DFT results

When Zr2Ni (space group I4/mcm) is calculated with DFT-PBE, the DOS within ~0.2 eV of EF is 1.023 states/eV per atom.